First-principles data

HgCdZn2S4 in P3m1, Al substituting for Zn (site 2 of 2), 1 in 8 by PBE+D3(BJ) (remark: doubtful: it includes the strain energy of another functional's geometry) -> substitution energy 0.34 eV
MoAl5 in P6322, Ga on the Al site (GaAl) (site 2 of 3), substituted fraction x = 1/30 by PBEsol -> substitution energy 0.31 eV